zinc blende CSi(110) surface, H-capped slab of thickness 12.4 Å by MACE-MPA-0 (machine-learned potential) -> surface energy relative to the bulk and H2 molecules -0.393 J/m²